Bi2Te3 [R3m] by HSE06+D3(BJ) => calculated band gap 0.70 eV [experiment: Bi2Te3 (R-3m): band gap = 0.15 eV (300 K)]
SnCdPAs [Cc, No. 9] by HSE06 => calculated band gap 0.68 eV